When orthorhombic HfTi2Mo9 (space group Immm, No. 71) is calculated with r2SCAN meta-GGA, the average distance from Hf to its 14 nearest neighbors is 2.955 Å.
When monoclinic Hf3ZrTa4Nb4 (space group Cm, No. 8) is calculated with r2SCAN meta-GGA, the average distance from Hf to its 14 nearest neighbors is 3.108 Å and the average distance from Zr to its 14 nearest neighbors is 3.122 Å.
We ran r2SCAN meta-GGA on orthorhombic Hf5TiPdSb (space group Pmm2, No. 25) and found that its average distance from Hf to its 14 nearest neighbors is 3.155 Å.
When orthorhombic HfZr5MnZn5 (space group Imm2, No. 44) is calculated with r2SCAN meta-GGA, the average distance from Hf to its 14 nearest neighbors is 3.028 Å.